DFT results

We ran HSE06+D3 on PF3 (P6_3mc, No. 186) and found that its computed band gap is 7.35 eV.

We ran r2SCAN on YTcRu (Amm2) and found that its bulk modulus is 171 GPa.

When HgCdAs2P2 (Pc, No. 7) is calculated with r²SCAN+rVV10, the bulk modulus is 57 GPa.

When the (01-18) surface of BaPt2Au (R-3m) is calculated with PBEsol, the surface energy is 0.97 J/m2.

We ran r2SCAN on a (021) slab of SiC (Pnma, No. 62) and found that its surface energy is 2.63 J/m2. In the lab, SiC (phase not stated) shows a mean surface energy of 2.8 J/m² (ceramic).

We ran r2SCAN on a (10-11) slab of intermetallic Ba2SrPd2 (R-3, No. 148) and found that its surface energy is 0.43 J/m2.

We ran Boltzmann equation in r²SCAN+U on the zinc chromium tantalum oxide Zn2CrTa2O8 (P-1, No. 2) and found that its share of the lattice thermal conductivity that is tunnelling between modes at 300 K by the Boltzmann equation in r2SCAN+U is 13.00 % and its mean width of the phonons, as a share of their frequency, in r2SCAN+U at 300 K is 2.5 %.

We ran r2SCAN on KNa5(PO4)2 (P2_1, No. 4) and found that its density is 2.54 g/cm³, its energy above competing phases is 12 meV/atom and its cohesive energy is 4.60 eV/atom.

We ran HSE06 with spin-orbit coupling on SiTe (P2_13, No. 198) and found that its computed band gap is 0.43 eV. Experimentally, SiTe (amorphous) has an optical gap of 1.24 eV (mobility edge to mobility edge transition, pump-probe reflectivity).

We ran r2SCAN on the strontium calcium aluminum oxide SrCa3Al16O28 (P2, No. 3) and found that its magnetic moment is 0.00 μB/atom.

When ordered Sn0.5Ge0.5Te (R-3m, No. 166) is calculated with HSE06, the computed band gap is 0.00 eV.

We ran HSE06 on PbBiO2I (Cmcm, No. 63) and found that its formation energy is -1.07 eV/atom.